Within r2SCAN+rVV10, PCl3/α-cristobalite SiO2(101), single-silanol density 4.9 nm⁻² (adsorbed without dissociation, 0.61/nm²) (remark: this method missed its lab check) is found to have an adsorbate binding energy Eb (more negative = stronger binding) of -0.45 eV.